Simulation summary

At the DFT-PBEsol level, Mo₂AlN [P6₃/mmc, No. 194] (under biaxial strain of +2% in the (112̄0) plane, other dimensions fixed) shows a calculated band-gap energy of 0.0 eV.
At the DFT-HSE06 level, Mn₄FePtNi₄ [P4/m, No. 83] (remark: doubtful: it relaxed to a cell whose proportions differ from the given one's by over 8%) shows a calculated band-gap energy of 0.0 eV.
According to DFT-HSE06, C₅Cl₃MnO₅Sn [P2₁/c, No. 14] ((001)-plane biaxial strain: -2%) has a calculated band-gap energy of 4.7 eV.
At the DFT-HSE06 level, Ba₂CeSnO₆ [Fm3̄m, No. 225] shows a calculated band-gap energy of 4.4 eV.